Computed values

At the r2SCAN+rVV10 level, Ag2Pb2US6 [C2/m] shows a formation energy of -0.75 eV/atom.
According to r2SCAN, MgTiPd₄Zn₂ [P4/mmm] has a formation energy of -0.63 eV/atom.
At the r2SCAN+rVV10 level, BaAgBr3 [C2/m] shows a formation energy of -1.65 eV/atom.
According to r2SCAN, La15MgIn4 [P4/mmm] has a formation energy of -0.32 eV/atom.